| Crystal | Symmetry | Case | Method | Remark | Result |
|---|---|---|---|---|---|
| Ba3Au2P4 | C2/m | - | DFT-r2SCAN | doubtful | density of states N(E) averaged over approximately E_F ± 0.2 eV 0.340 states/eV per atom |
| 3R-CuAlO2 | - | -2% uniaxial strain along [0001] | mTASK | - | effective mass of electrons 0.76 m_e |
| trigonal MoVTe4 | P-3m1 | +2% biaxial strain in the (0001) plane, other dimensions held | rev-vdW-DF2 | - | magnetization M 0.14 μ_B/atom |
| rhombohedral LiBrI6 | R-3m | - | DD-RSH-CAM | - | calculated minimum direct band gap 2.249 eV |
| MgSiSe3 | C2/c | - | B3PW91 | - | calculated minimum direct band gap 2.825 eV |
| rhombohedral Ga2AlB2N5 | R3m | at 3 GPa | DFT-PBEsol | - | effective mass of electrons 0.42 m_e |
| tetragonal Ca2HfGeO6 | I4/m | - | evGW@r2SCAN | - | calculated VBM–CBM gap 7.66 eV |
| rhombohedral TiPt2S6 | R-3 | at 1.5 GPa | B3PW91 | - | calculated VBM–CBM gap 1.87 eV |
| orthorhombic GeCoSi | Pnma | - | PET-OMat-S (machine-learned potential) | - | K_0 131 GPa |
| rhombohedral Ga4Al3As7 | R3 | - | revTPSS | - | calculated minimum direct band gap 1.350 eV |
| trigonal NiAg4Al5 | P3m1 | -3% biaxial strain in the (0001) plane | DFT-PBEsol | - | atomic volume 15.0 A^3/atom |
| YTiPt2 | P4/mmm | - | AM05 | doubtful: it includes the strain energy of another functional's geometry | formation energy -0.96 eV/atom |
| rhombohedral Pb2SnI6 | R-3m | - | DFT-r2SCAN | doubtful | hole conductivity effective mass (directional harmonic mean) 2.991 m_e |
| C4H12F4O2Se2Sn2 | P-1 | - | r2SCAN+D3(BJ) | doubtful | effective mass of electrons 1.59 m_e |
| monoclinic Nb2Se | C2/m | - | GFN1-xTB (tight binding) | - | density of states N(E) averaged over approximately E_F ± 0.4 eV 1.571 states/eV per atom |
| rhombohedral CsClF6 | R-3 | - | MVS | doubtful | effective mass of electrons 3.41 m_e |
| orthorhombic NbFeIrNi | Pmmm | -4.5% biaxial strain in the (001) plane | SCAN+rVV10 | - | calculated VBM–CBM gap 0.00 eV |
| Ba2FeBiO6 | Fm-3m | - | LAK | not the ground state | magnetization M 0.33 μ_B/atom |
| SbP | C2/m | at 1 GPa | DFT-HSE06 | - | calculated VBM–CBM gap 0.00 eV |
| tetragonal ordered HfSn0.5Ge0.5O4 | I-4m2 | - | DFT-r2SCAN | - | effective mass of electrons 0.45 m_e |
| triclinic CH3N3O2Se | P-1 | - | rVV10 | - | K_0 16 GPa |
| rhombohedral NiGeO3 | R32 | R32 order with 88% unlike pairs | Hartree-Fock | not the ground state | largest single-site spin moment (m_max) 1.890 μB |
| monoclinic ordered CuIn0.5Al0.5O2 | P2/m | -1% biaxial strain in the (100) plane | DFT-PBEsol | - | atomic volume 11.6 A^3/atom |
| Ca2GeS3 | C2/c | - | DFT-PBEsol | - | effective mass of electrons 0.56 m_e |
| orthorhombic RuB2 | - | - | TPSS | doubtful: it includes the strain energy of another functional's geometry | formation energy -0.27 eV/atom |
| hexagonal AuSi | P63/mmc | - | optB88-vdW | - | formation energy 0.20 eV/atom |
| rhombohedral LaZnPO | R-3m | - | DFT-r2SCAN | - | unit-cell parameter a 4.026 Å; cell parameter along the c axis 31.54 Å; ρ 5.653 g/cm³; mean distance to the closest neighbouring atom 2.418 Å |
| tetragonal Ir12FeCo2 | I4/m | - | DFT-r2SCAN | - | calculated VBM–CBM gap 0.00 eV |
| triclinic Ni6Cu2Sn4BiSb | P1 | on the lattice of Ni6Au2Sn4BiSb | DFT-PBEsol | - | density of states N(E) averaged over approximately E_F ± 0.4 eV 0.505 states/eV per atom |
| orthorhombic CuO2F | C2221 | on the lattice of AuO2F | HSE06+D3(BJ) | - | calculated minimum direct band gap 1.544 eV |
| monoclinic C14H4Se12 | P21 | - | r2SCAN+D4 | - | hole conductivity effective mass (directional harmonic mean) 1.048 m_e |
| trigonal PtNiCu2Al6 | P3m1 | +0.5% biaxial strain in the (0001) plane | DFT-PBEsol | - | atomic volume 14.8 A^3/atom |